Formula	Case	Functional	Remark	Result
Fe + Cs system (two neutral atoms in free space)	unrestricted formalism, lowest electronic state obtained	scalar-relativistic PBE0	unlike r2SCAN's	difference between the numbers of majority- and minority-spin electrons at 1.8 Å 3
Si + Mo system (two neutral atoms in free space)	unrestricted formalism, lowest electronic state obtained	scalar-relativistic CCSD(T)	less sure, as one determinant describes the pair poorly; unlike r2SCAN's	difference between the numbers of majority- and minority-spin electrons at 1.3 Å 2
an isolated pair of neutral Kr and Hf atoms	lowest electronic state found, spin-unrestricted	scalar-relativistic CCSD(T)	unlike r2SCAN's	difference between the numbers of majority- and minority-spin electrons at 1.1 Å 0.00; difference between the numbers of majority- and minority-spin electrons at 1.2 Å 2; difference between the numbers of majority- and minority-spin electrons at 1.3 Å 2; difference between the numbers of majority- and minority-spin electrons at 1.4 Å 2; difference between the numbers of majority- and minority-spin electrons at 1.5 Å 2; difference between the numbers of majority- and minority-spin electrons at 1.6 Å 2
an isolated pair of neutral H and Co atoms	lowest electronic state found, spin-unrestricted	scalar-relativistic r2SCAN	-	difference between the numbers of majority- and minority-spin electrons at 0.6 Å 2; difference between the numbers of majority- and minority-spin electrons at 0.7 Å 2; difference between the numbers of majority- and minority-spin electrons at 0.8 Å 2; difference between the numbers of majority- and minority-spin electrons at 0.9 Å 2; difference between the numbers of majority- and minority-spin electrons at 1 Å 2; difference between the numbers of majority- and minority-spin electrons at 1.1 Å 2
Sb + W system (two neutral atoms in free space)	unrestricted formalism, lowest electronic state obtained	scalar-relativistic r2SCAN	-	difference between the numbers of majority- and minority-spin electrons at 1.8 Å 3; difference between the numbers of majority- and minority-spin electrons at 2 Å 3
an isolated pair of neutral C and Ag atoms	lowest electronic state found, spin-unrestricted	scalar-relativistic MP2	unlike r2SCAN's	difference between the numbers of majority- and minority-spin electrons at 1 Å 1; difference between the numbers of majority- and minority-spin electrons at 1.1 Å 1; difference between the numbers of majority- and minority-spin electrons at 1.2 Å 1; difference between the numbers of majority- and minority-spin electrons at 1.3 Å 1; difference between the numbers of majority- and minority-spin electrons at 1.4 Å 1; difference between the numbers of majority- and minority-spin electrons at 1.5 Å 1
Ni + Tc system (two neutral atoms in free space)	unrestricted formalism, lowest electronic state obtained	scalar-relativistic MP2	less sure, as one determinant describes the pair poorly; unlike r2SCAN's	difference between the numbers of majority- and minority-spin electrons at 0.9 Å 1; difference between the numbers of majority- and minority-spin electrons at 1 Å 1; difference between the numbers of majority- and minority-spin electrons at 1.3 Å 1; difference between the numbers of majority- and minority-spin electrons at 1.4 Å 1; difference between the numbers of majority- and minority-spin electrons at 1.6 Å 3; difference between the numbers of majority- and minority-spin electrons at 1.8 Å 3
O + Cs system (two neutral atoms in free space)	unrestricted formalism, lowest electronic state obtained	scalar-relativistic r2SCAN	-	difference between the numbers of majority- and minority-spin electrons at 1.8 Å 1; difference between the numbers of majority- and minority-spin electrons at 2 Å 1